First-principles data

r2SCAN predicts that RbLiBi2Mo4O16 (space group C2/c, no. 15) has a hole mass (along a) of 0.99 m_e, a hole mass (along b) of 2.5 m_e and a hole mass (normal to the ab plane) of 26 m_e.
r2SCAN+rVV10 gives Sc2OCl2 (space group C2/m, no. 12) a hole mass (at 5° from the normal to the ab plane) of 1.9 m_e, a hole mass (along b) of 2.6 m_e and a hole mass (at 5° from a) of 7.8 m_e.
r2SCAN+rVV10 gives BaPbGeS4 (space group P2_1/m, no. 11) a hole mass (along b) of 0.97 m_e, a hole mass (at 18° from the normal to the ab plane) of 1.8 m_e and a hole mass (at 18° from a) of 5.6 m_e.
r2SCAN+rVV10 predicts that C12H8CuN4S2 (space group C2/c, no. 15) has a hole mass (along [10−1]) of 6.4 m_e and a hole mass (at 15° from [101]) of 11 m_e.
r2SCAN predicts that YMnInS3 (space group Cmcm, no. 63) has a hole mass (along c) of 1.0 m_e, a hole mass (along a) of 1.0 m_e and a hole mass (along b) of 2.1 m_e.
r2SCAN+rVV10 predicts that C6H6F4N2O3 (space group P2_1, no. 4) has a hole mass (along a) of 1.4 m_e and a hole mass (along b) of 20 m_e.
r2SCAN+rVV10 gives Rh(SH)S (space group R3m) a hole mass (in the ab plane) of 1.2 m_e and a hole mass (along c) of 1.9 m_e.
r2SCAN+rVV10 gives Cs3PaU2As6 (space group C2/m, no. 12) a hole mass (along b) of 1.2 m_e, a hole mass (along a) of 1.6 m_e and a hole mass (normal to the ab plane) of 3.1 m_e.
r2SCAN gives BaY2PdO5 (space group P4/mbm) a hole mass (in the ab plane) of 3.4 m_e and a hole mass (along c) of 2.4 m_e.
r2SCAN+rVV10 predicts that LaAgTeSe (space group R-3m, no. 166) has a hole mass (in the ab plane) of 0.92 m_e and a hole mass (along c) of 1.8 m_e.
r2SCAN+rVV10 predicts that YScH2Cl4 (space group P-6m2, no. 187) has a hole mass (in the ab plane) of 2.7 m_e and a hole mass (along c) of 5.5 m_e.
r2SCAN+rVV10 gives Rb2NaTl3Br6 (space group C2/m, no. 12) a hole mass (at 13° from [101]) of 1.4 m_e, a hole mass (along b) of 4.7 m_e and a hole mass (at 13° from [10−1]) of 4.8 m_e.
r2SCAN+rVV10 predicts that C6H18Cl4N2Pd (space group P-1) has a hole mass (at 3° from [1−10]) of 0.84 m_e and a hole mass (at 5° from [110]) of 3.1 m_e.
r2SCAN gives NaAlH3 (space group Imm2) a hole mass (along a) of 0.39 m_e and a hole mass (along c) of 2.1 m_e.
r2SCAN+rVV10 gives RbErSeS (space group R3m, no. 160) a hole mass (in the ab plane) of 0.55 m_e and a hole mass (along c) of 4.4 m_e.
r2SCAN+rVV10 gives Cs2BaNp2S7 (space group I4/mmm, no. 139) a hole mass (in the ab plane) of 2.8 m_e.
r2SCAN+rVV10 predicts that WMo2Se4S2 (space group P3m1, no. 156) has a hole mass (in the ab plane) of 0.85 m_e and a hole mass (along c) of 1.6 m_e.
r2SCAN+U gives BiNiRhO6 (space group P4_2nm, no. 102) a hole mass (in the ab plane) of 3.8 m_e and a hole mass (along c) of 11 m_e.
r2SCAN gives Sr7V4Te12O41 (space group P-1, no. 2) a hole mass (at 29° from [1−1−1]) of 8.7 m_e, a hole mass (at 7° from [1−11]) of 12 m_e and a hole mass (at 21° from [110]) of 20 m_e.
r2SCAN predicts that AgAlSi3O8 (space group P-1, no. 2) has a hole mass (at 8° from a) of 8.8 m_e and a hole mass (at 18° from [011]) of 41 m_e.
r2SCAN+rVV10 gives C3H10Br3HgN (space group P2_1/c, no. 14) a hole mass (along b) of 1.4 m_e and a hole mass (at 2° from c) of 5.2 m_e.
r2SCAN gives TiSn(PO4)2 (space group P2_1/m, no. 11) a hole mass (along b) of 2.3 m_e, a hole mass (at 3° from a) of 4.7 m_e and a hole mass (at 3° from the normal to the ab plane) of 16 m_e.
r2SCAN predicts that Na3Sr2OsO6 (space group C2/m, no. 12) has a hole mass (at 5° from a) of 3.6 m_e and a hole mass (at 5° from the normal to the ab plane) of 15 m_e.
r2SCAN+rVV10 gives C4H7N9 (space group P2_1/c, no. 14) a hole mass (along b) of 14 m_e.